With PBEsol, we obtain for Cd5Hg2MgTe8 in Pm an average DOS within approximately ±0.4 eV of the Fermi level of 0.420 states/eV per atom. With MS1, we obtain for W substituting for Nb in Nb4BSi in P4/mcc (1 in 16) (remark: doubtful: the cells may differ in a second way, such as a distortion that only some of them made, so their differences needn't come from the stated change) an average DOS within approximately ±0.4 eV of the Fermi level of 0.473 states/eV per atom. Calculations on a neutral Xe interstitial (Xe_{i}) in Al4Co2Fe in I4/mmm (28-atom cell) with PBEsol yield an average DOS within approximately ±0.4 eV of the Fermi level of 0.546 states/eV per atom, a net μ_spin per cell of 0.000 μB and a maximum atom-resolved spin moment of 0.000 μB. Calculations on Ir9ScTi2 in P4/mmm with r²SCAN+rVV10 yield an average DOS within approximately ±0.4 eV of the Fermi level of 0.799 states/eV per atom. With EV93, we obtain for a Mg atom occupying a Ti lattice site (Mg_{Ti}) (site 2 of 3) in Cu3Ti5 in P4/mmm (1 in 20) an average DOS within approximately ±0.4 eV of the Fermi level of 1.009 states/eV per atom. With vdW-DF-cx+SOC, we obtain for Mg4Co3IrSn4 in I-42m an average DOS within approximately ±0.4 eV of the Fermi level of 0.594 states/eV per atom, a maximum atom-resolved spin moment of 0.298 μB and a maximum absolute site-resolved orbital moment m_orb of 0.020 μB. Calculations on a Se atom occupying a Te lattice site (Se_{Te}) (site 2 of 4) in S4Te4VW3 in P3m1 (1 in 16) with MGGAC yield an average DOS within approximately ±0.4 eV of the Fermi level of 0.135 states/eV per atom, a spin polarisation in the vicinity of the Fermi level of -30.80 %, a net μ_spin per cell of 3.816 μB and a maximum atom-resolved spin moment of 1.091 μB. With LDA, we obtain for a Pb atom occupying a Sn lattice site (Pb_{Sn}) in PSn3Zr5 in P6_3/mcm (1 in 12) an average DOS within approximately ±0.4 eV of the Fermi level of 0.538 states/eV per atom. Calculations on Hf5TiC2N4 in P-3m1 with r²SCAN+SOC yield an average DOS within approximately ±0.4 eV of the Fermi level of 0.252 states/eV per atom. Calculations on Sr2Co3O5 in Immm with PBEsol yield an average DOS within approximately ±0.4 eV of the Fermi level of 0.847 states/eV per atom, a spin polarisation in the vicinity of the Fermi level of -69.16 % and a maximum atom-resolved spin moment of 2.215 μB. With r²SCAN, we obtain for Ru5CoAl6 in Cmmm an average DOS within approximately ±0.4 eV of the Fermi level of 0.703 states/eV per atom. Calculations on a Ni atom occupying an Al lattice site (Ni_{Al}) in Al2LaY in Fm-3m (1 in 16) with BEEF-vdW yield an average DOS within approximately ±0.4 eV of the Fermi level of 0.591 states/eV per atom.